single gas-phase pair of neutral O and Sn atoms, energy: CM frame, scattering: classical, potential: repulsive part, state: lowest found by scalar-relativistic CCSD(T) (remark: not checked against measurements) -> momentum-transfer cross section at 100 eV 3.08 Å², momentum-transfer cross section at 300 eV 1.80 Å², momentum-transfer cross section at 1000 eV 0.891 Å², momentum-transfer cross section at 3000 eV 0.405 Å²
an isolated pair of neutral In and Hg atoms, lowest electronic state found, classical scattering by the repulsive part of the potential, by centre-of-mass energy by scalar-relativistic Hartree-Fock (remark: not checked against measurements) -> momentum-transfer cross section at 100 eV 5.90 Å², momentum-transfer cross section at 300 eV 3.88 Å², momentum-transfer cross section at 1000 eV 2.22 Å², momentum-transfer cross section at 3000 eV 1.24 Å²
an isolated pair of neutral Ag and Cd atoms, lowest electronic state found, classical scattering by the repulsive part of the potential, by centre-of-mass energy by scalar-relativistic LDA (remark: not checked against measurements) -> momentum-transfer cross section at 100 eV 5.32 Å², momentum-transfer cross section at 300 eV 3.42 Å², momentum-transfer cross section at 1000 eV 1.91 Å², momentum-transfer cross section at 3000 eV 1.05 Å²
single gas-phase pair of neutral O and La atoms, energy: CM frame, scattering: classical, potential: repulsive part, state: lowest found by scalar-relativistic r²SCAN (remark: not checked against measurements) -> momentum-transfer cross section at 100 eV 2.98 Å², momentum-transfer cross section at 300 eV 1.89 Å², momentum-transfer cross section at 1000 eV 0.931 Å²
an isolated pair of neutral Li and Ca atoms, lowest electronic state found, classical scattering by the repulsive part of the potential, by centre-of-mass energy by scalar-relativistic ωB97M-V (remark: not checked against measurements) -> momentum-transfer cross section at 100 eV 1.73 Å², momentum-transfer cross section at 300 eV 0.765 Å², momentum-transfer cross section at 1000 eV 0.289 Å², momentum-transfer cross section at 3000 eV 0.0962 Å²
single gas-phase pair of neutral Mg and P atoms, energy: CM frame, scattering: classical, potential: repulsive part, state: lowest found by scalar-relativistic ωB97M-V (remark: not checked against measurements) -> momentum-transfer cross section at 100 eV 2.61 Å², momentum-transfer cross section at 300 eV 1.40 Å², momentum-transfer cross section at 1000 eV 0.637 Å², momentum-transfer cross section at 3000 eV 0.251 Å²
single gas-phase pair of neutral Ge and Os atoms, energy: CM frame, scattering: classical, potential: repulsive part, state: lowest found by scalar-relativistic ωB97M-V (remark: not checked against measurements) -> momentum-transfer cross section at 100 eV 4.61 Å², momentum-transfer cross section at 300 eV 2.97 Å², momentum-transfer cross section at 1000 eV 1.69 Å², momentum-transfer cross section at 3000 eV 0.952 Å²
single gas-phase pair of neutral Ar and Mo atoms, energy: CM frame, scattering: classical, potential: repulsive part, state: lowest found by scalar-relativistic r²SCAN (remark: not checked against measurements) -> momentum-transfer cross section at 100 eV 4.09 Å², momentum-transfer cross section at 300 eV 2.45 Å², momentum-transfer cross section at 1000 eV 1.26 Å², momentum-transfer cross section at 3000 eV 0.606 Å²
single gas-phase pair of neutral O and Cd atoms, energy: CM frame, scattering: classical, potential: repulsive part, state: lowest found by scalar-relativistic r²SCAN (remark: not checked against measurements) -> momentum-transfer cross section at 100 eV 2.86 Å², momentum-transfer cross section at 300 eV 1.69 Å², momentum-transfer cross section at 1000 eV 0.856 Å², momentum-transfer cross section at 3000 eV 0.391 Å²
an isolated pair of neutral Si and Tc atoms, lowest electronic state found, classical scattering by the repulsive part of the potential, by centre-of-mass energy by scalar-relativistic MP2 (remark: not checked against measurements) -> momentum-transfer cross section at 100 eV 3.66 Å², momentum-transfer cross section at 300 eV 2.24 Å², momentum-transfer cross section at 1000 eV 1.11 Å², momentum-transfer cross section at 3000 eV 0.532 Å²
an isolated pair of neutral Si and Ru atoms, lowest electronic state found, classical scattering by the repulsive part of the potential, by centre-of-mass energy by scalar-relativistic CCSD(T) (remark: not checked against measurements) -> momentum-transfer cross section at 100 eV 3.60 Å², momentum-transfer cross section at 300 eV 2.24 Å², momentum-transfer cross section at 1000 eV 1.12 Å², momentum-transfer cross section at 3000 eV 0.539 Å²
single gas-phase pair of neutral Xe and Bi atoms, energy: CM frame, scattering: classical, potential: repulsive part, state: lowest found by scalar-relativistic MP2 (remark: not checked against measurements) -> momentum-transfer cross section at 100 eV 6.64 Å², momentum-transfer cross section at 300 eV 4.21 Å²
single gas-phase pair of neutral K and Pb atoms, energy: CM frame, scattering: classical, potential: repulsive part, state: lowest found by scalar-relativistic CCSD(T) (remark: not checked against measurements) -> momentum-transfer cross section at 100 eV 5.06 Å², momentum-transfer cross section at 300 eV 3.01 Å², momentum-transfer cross section at 1000 eV 1.60 Å²
single gas-phase pair of neutral Cu and Br atoms, energy: CM frame, scattering: classical, potential: repulsive part, state: lowest found by scalar-relativistic r²SCAN (remark: not checked against measurements) -> momentum-transfer cross section at 100 eV 3.63 Å², momentum-transfer cross section at 300 eV 2.33 Å², momentum-transfer cross section at 1000 eV 1.32 Å², momentum-transfer cross section at 3000 eV 0.678 Å²
single gas-phase pair of neutral Ca and Ir atoms, energy: CM frame, scattering: classical, potential: repulsive part, state: lowest found by scalar-relativistic ωB97M-V (remark: not checked against measurements) -> momentum-transfer cross section at 100 eV 4.10 Å², momentum-transfer cross section at 300 eV 2.65 Å², momentum-transfer cross section at 1000 eV 1.50 Å², momentum-transfer cross section at 3000 eV 0.791 Å²
single gas-phase pair of neutral I and Xe atoms, energy: CM frame, scattering: classical, potential: repulsive part, state: lowest found by scalar-relativistic Hartree-Fock (remark: not checked against measurements) -> momentum-transfer cross section at 100 eV 6.72 Å², momentum-transfer cross section at 300 eV 4.08 Å², momentum-transfer cross section at 1000 eV 2.22 Å², momentum-transfer cross section at 3000 eV 1.16 Å²